r2SCAN meta-GGA run on amorphous InGaZnO4 with a low mass density of 5.53 g cm⁻³, O atom (neighbours Zn at 2.06 Å (which has 4 O), In at 2.09 Å (5 O), In at 2.12 Å (3 O), In at 2.17 Å (5 O); 2.53 Å from the defect) at an O vacancy holding one H (charge -1; as H on metal; the missing O was bonded to 1 In, 1 Ga and 1 Zn; nearest metals Ga at 1.8 Å, Zn at 1.9 Å, In at 2.6 Å, Ga at 2.8 Å and Ga at 3.4 Å) (remark: not checked against measurements; a learned potential made the glass; metals trap two of the electrons, and in HSE06 such forms are almost never as stable as charge +1; without the cell's charged background, about 0.2 eV higher per unit of positive charge; with the core hole its sign may differ) finished: initial-state O 1s binding energy relative to the average for oxygen in the defect-free film = 0.62 eV, ΔEB(O 1s, initial state) with respect to the same site in the defect-free cell = 0.58 eV
r2SCAN meta-GGA run on amorphous In-Zn oxide (In:Zn = 1:5), O atom (of a hydroxyl; neighbours Zn at 1.96 Å (which has 4 O), Zn at 1.97 Å (4 O); H at 0.967 Å; 0.97 Å from the defect) at interstitial H (charge -1; as a hydroxyl; nearest metals Zn at 2.4 Å, Zn at 2.4 Å, Zn at 2.6 Å, Zn at 2.8 Å and Zn at 2.9 Å) (remark: not checked against measurements; a learned potential made the glass; it may ionize in a larger cell; metals trap two of the electrons, and in HSE06 such forms are almost never as stable as charge +1; includes a lasting rearrangement of the glass; without the cell's charged background, about 0.2 eV higher per unit of positive charge; with the core hole its sign may differ) finished: initial-state O 1s binding energy relative to the average for oxygen in the defect-free film = 0.57 eV, ΔEB(O 1s, initial state) with respect to the same site in the defect-free cell = 0.62 eV
r2SCAN meta-GGA run on amorphous In-Zn oxide (In:Zn = 1:1), O atom (bonded to 1 In and 3 Zn; 3.84 Å from the defect) at interstitial H (charge -1; as a hydroxyl; nearest metals Zn at 2.7 Å, In at 2.7 Å, In at 2.8 Å, Zn at 2.8 Å and In at 3.0 Å) (remark: not checked against measurements; a learned potential made the glass; it may ionize in a larger cell; metals trap two of the electrons, and in HSE06 such forms are almost never as stable as charge +1; includes a lasting rearrangement of the glass; without the cell's charged background, about 0.2 eV higher per unit of positive charge; with the core hole its sign may differ) finished: initial-state O 1s binding energy relative to the average for oxygen in the defect-free film = 0.49 eV, ΔEB(O 1s, initial state) with respect to the same site in the defect-free cell = 0.15 eV
r2SCAN meta-GGA run on amorphous In-Ga-Zn oxide (In:Ga:Zn = 5:1:3), O atom (of a hydroxyl; neighbours In at 2.18 Å (which has 6 O), In at 2.20 Å (5 O), Zn at 2.33 Å (5 O); H at 0.983 Å; 0.98 Å from the defect) at interstitial H (charge +1; as a hydroxyl; nearest metals In at 2.5 Å, In at 2.7 Å, Zn at 2.8 Å, In at 2.9 Å and In at 3.0 Å) (remark: not checked against measurements; a learned potential made the glass; without the cell's charged background, about 0.2 eV higher per unit of positive charge; with the core hole its sign may differ) finished: initial-state O 1s binding energy relative to the average for oxygen in the defect-free film = 1.08 eV, ΔEB(O 1s, initial state) with respect to the same site in the defect-free cell = 1.15 eV
r2SCAN meta-GGA run on In-Ga-Zn oxide (amorphous, 1:1:2 metal atomic ratio), O atom (of a hydroxyl; neighbours Zn at 2.01 Å (which has 4 O), Zn at 2.08 Å (5 O), In at 2.36 Å (6 O); H at 0.970 Å; 0.97 Å from the defect) at interstitial H (charge +1; as a hydroxyl; nearest metals Zn at 2.4 Å, Zn at 2.6 Å, Zn at 2.9 Å, In at 2.9 Å and In at 3.4 Å) (remark: not checked against measurements; a learned potential made the glass; without the cell's charged background, about 0.2 eV higher per unit of positive charge; with the core hole its sign may differ) finished: initial-state O 1s binding energy relative to the average for oxygen in the defect-free film = 1.33 eV, ΔEB(O 1s, initial state) with respect to the same site in the defect-free cell = 1.80 eV
r2SCAN meta-GGA run on In-Ga-Zn oxide (amorphous, 3:1:1 metal atomic ratio), O atom (bonded to 2 In and 1 Zn; 3.08 Å from the defect) at an O vacancy holding one H (charge -1; as H on metal; the missing O was bonded to 3 In and 1 Ga; nearest metals Ga at 1.4 Å, In at 2.0 Å, In at 2.5 Å, In at 3.6 Å and Ga at 3.9 Å) (remark: not checked against measurements; a learned potential made the glass; metals trap two of the electrons, and in HSE06 such forms are almost never as stable as charge +1; without the cell's charged background, about 0.2 eV higher per unit of positive charge; with the core hole its sign may differ) finished: initial-state O 1s binding energy relative to the average for oxygen in the defect-free film = -0.24 eV, ΔEB(O 1s, initial state) with respect to the same site in the defect-free cell = 0.13 eV
r2SCAN meta-GGA run on In-Ga-Zn oxide (amorphous, 1:3:2 metal atomic ratio), O atom (bonded to 1 In and 2 Ga; 2.36 Å from the defect) at an O vacancy holding one H (charge +1; as H on metal; the missing O was bonded to 1 In and 3 Ga; nearest metals Ga at 1.6 Å, Ga at 2.3 Å, In at 2.4 Å, Ga at 2.5 Å and Ga at 3.1 Å) (remark: not checked against measurements; a learned potential made the glass; without the cell's charged background, about 0.2 eV higher per unit of positive charge; with the core hole its sign may differ) finished: initial-state O 1s binding energy relative to the average for oxygen in the defect-free film = 0.62 eV, ΔEB(O 1s, initial state) with respect to the same site in the defect-free cell = 0.40 eV
r2SCAN meta-GGA run on amorphous In-Ga-Zn oxide (In:Ga:Zn = 1:3:6), O atom (bonded to 1 In, 1 Ga and 2 Zn; 2.82 Å from the defect) at an O vacancy holding two H (charge 0; as two H on metals; the missing O was bonded to 1 In, 1 Ga and 2 Zn; nearest metals Ga at 1.8 Å, Zn at 1.8 Å, Zn at 2.5 Å, In at 2.9 Å and Zn at 3.5 Å) (remark: not checked against measurements; a learned potential made the glass; includes a lasting rearrangement of the glass; with the core hole its sign may differ) finished: initial-state O 1s binding energy relative to the average for oxygen in the defect-free film = -0.20 eV, ΔEB(O 1s, initial state) with respect to the same site in the defect-free cell = -0.20 eV
r2SCAN meta-GGA run on amorphous In-Ga-Zn oxide (In:Ga:Zn = 2:1:2), O atom (bonded to 1 In and 3 Zn; 3.88 Å from the defect) at interstitial H (charge +1; as a hydroxyl; nearest metals Ga at 2.3 Å, Ga at 2.5 Å, Zn at 2.7 Å, Ga at 3.3 Å and In at 3.3 Å) (remark: not checked against measurements; a learned potential made the glass; includes a lasting rearrangement of the glass; without the cell's charged background, about 0.2 eV higher per unit of positive charge; with the core hole its sign may differ) finished: initial-state O 1s binding energy relative to the average for oxygen in the defect-free film = 0.43 eV, ΔEB(O 1s, initial state) with respect to the same site in the defect-free cell = -0.04 eV
r2SCAN meta-GGA run on a-In-Ga-O (cation ratio In:Ga = 3:1), O atom (neighbours Ga at 1.82 Å (which has 4 O), In at 2.05 Å (5 O), In at 2.22 Å (7 O); 2.52 Å from the defect) at an O vacancy holding two H (charge 0; as two H on metals; the missing O was bonded to 1 In and 2 Ga; nearest metals Ga at 1.8 Å, In at 2.2 Å, Ga at 2.5 Å, Ga at 2.9 Å and Ga at 3.5 Å) (remark: not checked against measurements; a learned potential made the glass; with the core hole its sign may differ) finished: initial-state O 1s binding energy relative to the average for oxygen in the defect-free film = -0.34 eV, ΔEB(O 1s, initial state) with respect to the same site in the defect-free cell = -0.80 eV
r2SCAN meta-GGA run on In-Ga-Zn oxide (amorphous, 4:2:3 metal atomic ratio), O atom (bonded to 2 In and 2 Zn; 3.97 Å from the defect) at interstitial H (charge -1; as H on metal; nearest metals Zn at 1.7 Å, In at 2.0 Å, Ga at 2.5 Å, Zn at 3.0 Å and In at 3.1 Å) (remark: not checked against measurements; a learned potential made the glass; usually not the lowest form at this charge; includes a lasting rearrangement of the glass; without the cell's charged background, about 0.2 eV higher per unit of positive charge; with the core hole its sign may differ) finished: initial-state O 1s binding energy relative to the average for oxygen in the defect-free film = 0.08 eV, ΔEB(O 1s, initial state) with respect to the same site in the defect-free cell = -0.10 eV
r2SCAN meta-GGA run on amorphous Ga2O3, O atom (bonded to 3 Ga; 2.59 Å from the defect) at an O vacancy (charge 0; the missing O was bonded to 2 Ga; nearest metals Ga at 1.3 Å, Ga at 1.6 Å, Ga at 3.0 Å, Ga at 3.5 Å and Ga at 3.7 Å) (remark: not checked against measurements; a learned potential made the glass; includes a lasting rearrangement of the glass; with the core hole its sign may differ) finished: initial-state O 1s binding energy relative to the average for oxygen in the defect-free film = -0.04 eV, ΔEB(O 1s, initial state) with respect to the same site in the defect-free cell = -0.07 eV
r2SCAN meta-GGA run on a-In-Ga-O (cation ratio In:Ga = 2:1), O atom (bonded to 1 In and 2 Ga; 3.04 Å from the defect) at an O vacancy holding one H (charge +1; as H on metal; the missing O was bonded to 2 In and 1 Ga; nearest metals In at 1.9 Å, In at 2.1 Å, Ga at 2.6 Å, Ga at 3.1 Å and Ga at 3.3 Å) (remark: not checked against measurements; a learned potential made the glass; without the cell's charged background, about 0.2 eV higher per unit of positive charge; with the core hole its sign may differ) finished: initial-state O 1s binding energy relative to the average for oxygen in the defect-free film = 0.06 eV, ΔEB(O 1s, initial state) with respect to the same site in the defect-free cell = -0.20 eV
r2SCAN meta-GGA run on a-In-Zn-O (cation ratio In:Zn = 1:3), O atom (bonded to 1 In and 3 Zn; 3.06 Å from the defect) at an O vacancy holding one H (charge +1; as H on metal; the missing O was bonded to 2 In and 2 Zn; nearest metals Zn at 1.8 Å, Zn at 2.3 Å, In at 2.5 Å, In at 2.6 Å and Zn at 2.8 Å) (remark: not checked against measurements; a learned potential made the glass; without the cell's charged background, about 0.2 eV higher per unit of positive charge; with the core hole its sign may differ) finished: initial-state O 1s binding energy relative to the average for oxygen in the defect-free film = -0.08 eV, ΔEB(O 1s, initial state) with respect to the same site in the defect-free cell = 0.00 eV
r2SCAN meta-GGA run on amorphous In-Ga-Zn oxide (In:Ga:Zn = 1:2:1), O atom (bonded to 1 In, 2 Ga and 1 Zn; 2.93 Å from the defect) at interstitial H (charge -1; as H on metal; nearest metals Ga at 1.6 Å, Zn at 2.1 Å, Ga at 2.7 Å, Ga at 3.1 Å and Ga at 3.2 Å) (remark: not checked against measurements; a learned potential made the glass; usually not the lowest form at this charge; includes a lasting rearrangement of the glass; without the cell's charged background, about 0.2 eV higher per unit of positive charge; with the core hole its sign may differ) finished: initial-state O 1s binding energy relative to the average for oxygen in the defect-free film = 0.14 eV, ΔEB(O 1s, initial state) with respect to the same site in the defect-free cell = 0.15 eV
r2SCAN meta-GGA run on In-Ga-Zn oxide (amorphous, 1:1:4 metal atomic ratio), O atom (bonded to 1 In, 1 Ga and 2 Zn; 3.32 Å from the defect) at an O vacancy holding two H (charge +2; as one H on metal and a hydroxyl; the missing O was bonded to 1 In and 3 Zn; nearest metals Zn at 1.9 Å, Zn at 2.0 Å, Zn at 2.4 Å, In at 2.6 Å and Ga at 3.1 Å) (remark: not checked against measurements; a learned potential made the glass; without the cell's charged background, about 0.2 eV higher per unit of positive charge; with the core hole its sign may differ) finished: initial-state O 1s binding energy relative to the average for oxygen in the defect-free film = 0.93 eV, ΔEB(O 1s, initial state) with respect to the same site in the defect-free cell = 0.23 eV